Calculated properties

Calculations on a Co-for-Au substitution ($\mathrm{Co_{Au}}$) in BaLaAuTe$_3$ [Cmcm] (1 out of 6) with GGA-PBEsol yield a net magnetic moment of the simulation cell (spin only) of 2 Bohr magnetons and a largest local magnetic moment (spin contribution) of 1.702 Bohr magnetons.
Calculations on a neutral vacant Gd site ($\mathrm{Va_{Gd}}$) in CaGd$_2$O$_4$ [Fd$\bar{3}$m] (periodic cell with 28 atoms) with r²SCAN yield a net magnetic moment of the simulation cell (spin only) of 46 Bohr magnetons and a largest local magnetic moment (spin contribution) of 6.905 Bohr magnetons.
With DSH, we obtain for a Sc-for-Zn substitution ($\mathrm{Sc_{Zn}}$) (site 2 of 2) in 4H-ZnS [P6$_3$mc] (1 out of 16) (remark: doubtful) a net magnetic moment of the simulation cell (spin only) of 0.500 Bohr magnetons and a largest local magnetic moment (spin contribution) of 0.238 Bohr magnetons.
Calculations on an In-for-Sn substitution ($\mathrm{In_{Sn}}$) in VPd$_9$Sn$_2$ [P4/mmm] (1 out of 4) with LDA (remark: doubtful) yield a net magnetic moment of the simulation cell (spin only) of 1.406 Bohr magnetons.
With r²SCAN+D3(BJ)-ATM, we obtain for a neutral vacant Sc site ($\mathrm{Va_{Sc}}$) (site 1 of 2) in La$_3$ScO$_6$ [R$\bar{3}$] (periodic cell with 40 atoms) a net magnetic moment of the simulation cell (spin only) of 3 Bohr magnetons and a largest local magnetic moment (spin contribution) of 0.253 Bohr magnetons.
Calculations on a neutral Ni vacancy (site 4 of 4) in RhCoNi4Al6 [Pmm2] (24-atom cell) with HSEsol (remark: doubtful) yield a net magnetic moment of the simulation cell (spin only) of 3.748 Bohr magnetons.
With LDA, we obtain for a Ni-for-As substitution ($\mathrm{Ni_{As}}$) in BiAsSe$_3$ [R3m] (1 out of 7) (remark: doubtful: the moment doesn't fit the electron count, so bands are partly filled on this k-mesh) a net magnetic moment of the simulation cell (spin only) of 1.387 Bohr magnetons and a largest local magnetic moment (spin contribution) of 0.781 Bohr magnetons.
Calculations on a Ga-for-Ge substitution ($\mathrm{Ga_{Ge}}$) in SnHfGe$_2$O$_7$ [C2] (doped with 16.7% gallium) with GGA-PBEsol yield a net magnetic moment of the simulation cell (spin only) of 1 Bohr magnetons and a largest local magnetic moment (spin contribution) of 0.205 Bohr magnetons.
Calculations on a neutral interstitial H atom ($\mathrm{H_{i}}$) in RbLiSnF$_6$ [P312] (periodic cell with 27 atoms) with GGA-PBEsol yield a net magnetic moment of the simulation cell (spin only) of 1 Bohr magnetons.
With BEEF-vdW, we obtain for a neutral Ir-on-Co antisite ($\mathrm{Ir_{Co}}$) in W$_2$Ir$_3$Co$_3$ [P$\bar{6}$m2] (periodic cell with 24 atoms) (remark: doubtful) a net magnetic moment of the simulation cell (spin only) of 4.682 Bohr magnetons.
Calculations on Te substituting for I (next to 2 In, 1 Na and 3 Rb) in Rb2NaInI4 [P2/m] (1 in 16) with vdW-DF-cx yield a net magnetic moment of the simulation cell (spin only) of 1 Bohr magnetons and a largest local magnetic moment (spin contribution) of 0.181 Bohr magnetons.
With GGA-PBEsol, we obtain for a Sb-for-Te substitution ($\mathrm{Sb_{Te}}$) in ZnGaAlSe$_3$Te [P1] (1 out of 5) a net magnetic moment of the simulation cell (spin only) of 1 Bohr magnetons and a largest local magnetic moment (spin contribution) of 0.279 Bohr magnetons.
Calculations on an Ag-for-In substitution ($\mathrm{Ag_{In}}$) in wolframite InNbO$_4$ (doped with 25% silver) with r²SCAN (remark: doubtful: the cells may be in different spin or electronic states, so their differences needn't come from the stated change) yield a net magnetic moment of the simulation cell (spin only) of 2 Bohr magnetons.
With GGA-PBEsol, we obtain for a Sb-for-Zr substitution ($\mathrm{Sb_{Zr}}$) in polar orthorhombic ZrO$_2$ (1 out of 16) a net magnetic moment of the simulation cell (spin only) of 1 Bohr magnetons and a largest local magnetic moment (spin contribution) of 0.184 Bohr magnetons.
With DD-RSH-CAM, we obtain for a neutral vacant Cd site ($\mathrm{Va_{Cd}}$) (site 2 of 3) in Cd$_6$S$_5$Se [P31m] (periodic cell with 36 atoms) (remark: doubtful) a net magnetic moment of the simulation cell (spin only) of 2 Bohr magnetons.
With LDA, we obtain for a neutral vacant Zn site ($\mathrm{Va_{Zn}}$) (site 3 of 4) in Zn$_7$SSe$_6$ [Imm2] (periodic cell with 28 atoms) (remark: doubtful) a net magnetic moment of the simulation cell (spin only) of 0.197 Bohr magnetons and a largest local magnetic moment (spin contribution) of 0.090 Bohr magnetons.
Calculations on an As-for-Se substitution ($\mathrm{As_{Se}}$) in ZnGa$_2$Se$_4$ [P$\bar{4}$2m] (1 out of 16) with LDA yield a net magnetic moment of the simulation cell (spin only) of 0.998 Bohr magnetons and a largest local magnetic moment (spin contribution) of 0.303 Bohr magnetons.
With LDA, we obtain for a Cd-for-Sb substitution ($\mathrm{Cd_{Sb}}$) (site 3 of 3) in a sheet of ScSb$_3$Se$_4$Te$_2$ (1 out of 6) (remark: doubtful) a net magnetic moment of the simulation cell (spin only) of 0.001 Bohr magnetons and a largest local magnetic moment (spin contribution) of 0.000 Bohr magnetons.
Calculations on a neutral vacant H site ($\mathrm{Va_{H}}$) in NaLiSiH$_6$ [P312] (periodic cell with 72 atoms) with MS0 yield a net magnetic moment of the simulation cell (spin only) of 1 Bohr magnetons and a largest local magnetic moment (spin contribution) of 0.105 Bohr magnetons.
Calculations on N substituting for O (5-fold site) in Na2AuCoO4 [Amm2] (1 in 16) with r²SCAN (remark: not the ground state) yield a net magnetic moment of the simulation cell (spin only) of 9 Bohr magnetons and a largest local magnetic moment (spin contribution) of 1.920 Bohr magnetons.
With HSE, we obtain for Au substituting for Mg in wolframite-type MgWO4 [P2/c] (1 in 4) (remark: doubtful) a net magnetic moment of the simulation cell (spin only) of 0.252 Bohr magnetons and a largest local magnetic moment (spin contribution) of 0.160 Bohr magnetons.
Calculations on a S-for-Br substitution ($\mathrm{S_{Br}}$) in Cs$_2$PoCl$_2$Br$_4$ [I4/mmm] (1 out of 16) with mTASK yield a net magnetic moment of the simulation cell (spin only) of 1.008 Bohr magnetons and a largest local magnetic moment (spin contribution) of 0.577 Bohr magnetons.
Calculations on a Cl-for-N substitution ($\mathrm{Cl_{N}}$) in Mn$_7$PdN$_2$ [P4/mmm] (1 out of 8) with HSE03 (remark: doubtful) yield a net magnetic moment of the simulation cell (spin only) of 106.8 Bohr magnetons.
With GGA-PBEsol, we obtain for a Ru-for-Li substitution ($\mathrm{Ru_{Li}}$) in antifluorite Li$_2$O (1 out of 32) a net magnetic moment of the simulation cell (spin only) of 3 Bohr magnetons.